Calculated properties

## Hf2SnSSe5 (space group P3m1), +1% biaxial strain in the (0001) plane
MGGAC results
hole effective mass m_h* harmonically averaged over directions: 0.346 m_0

## Hf2Sn3S4Se6 (space group P3m1), (0001) biaxial strain, ε = -0.75%
TASK results
hole effective mass m_h* harmonically averaged over directions: 0.331 m_0